Computed values

crystal, space group, case, functional, calculated bandgap energy [eV]
MoWGe4, Cmmm, at 9 GPa, HSE, 0.00